Calculations on the reaction AlH(acac)* → AlH* + acac* on Al/Cu-terminated θ-CuAl2(101) (acac: acetylacetonate) with rev-vdW-DF2 yield a d(Al–O) at the transition state for the bond being cleaved of 2.75 Å, a magnitude of the imaginary frequency at the transition state in the rigid-slab approximation of 46 cm⁻¹, a q_ads(TS), net Bader charge of -0.61 e and a zero-point vibrational energy correction to the forward reaction barrier of -0.05 eV.